Simulation summary

Compound & Symmetry & Functional & Modulus of rigidity (Hill average) [GPa] & Isotropic Young's modulus in the Voigt–Reuss–Hill (VRH) scheme [GPa] & Maximum zone-centre vibrational frequency of the computational cell [cm-1] & Formation energy referenced to the P4/nmm phases of CaMgGe and CaMgSi [meV per atom] & Poisson's ratio ν$_H$ in the Hill approximation & Polycrystalline P-wave velocity [km s⁻¹] \\
\hline
Ca4Mg4SiGe3 & I4mm & SevenNet-0 (machine-learned potential) & 16.97 & 45.53 & 256.0 & 0.070 & 0.342 & 4.903 \\